formula; space group; method; atomic volume [Å^3/atom]
YRh2GaSi; P4/nmm, no. 129; r²SCAN; 16.9